[r2SCAN meta-GGA] TiMnCo (Cmcm), (010) surface plane: work function φ = 3.96 eV
[r2SCAN meta-GGA] A15 Mo3Sn (Pm-3n), (210) surface: work function φ = 4.35 eV
[r2SCAN meta-GGA] kappa-Hf9Mo4P, (11-20) surface plane: work function φ = 3.37 eV
[r2SCAN meta-GGA] ThGeTe (I4/mmm), (001) surface plane: work function φ = 4.92 eV